an O vacancy near the interface of amorphous Al2O3 on amorphous In3GaZn2O8, 6.7 Å into the amorphous In3GaZn2O8 from interface 2 by HSE06 (remark: one site in one model; one charge is only metastable; the glass itself may hold the carrier; the defect moves or rebonds away from this site; a lower structure may be missing; this method missed its lab check) → transition level above valence band of amorphous In3GaZn2O8 (+2/0) 2.86 eV
oxygen vacancy with 2 adjacent Hf replaced by 2 La near the interface between amorphous HfO$_2$ and amorphous In$_3$GaZn$_2$O$_8$, z = 0.1 Å into amorphous HfO$_2$, with z = 0 at interface 1 by TASK (remark: one site in one model; one charge is only metastable; the same calculation in HSE06 missed its lab check) → transition level above valence band of amorphous In3GaZn2O8 (+1/0) -0.17 eV